## Si at the Σ5 (310)[001] symmetric tilt grain boundary of Al (fcc), solute concentration per unit boundary area: 0.99 nm⁻²
RPBE results
remark: the same calculation in r2SCAN missed its lab check
minimum segregation energy over all sites, relative to the most stable bulk Al site (negative if bound): -0.21 eV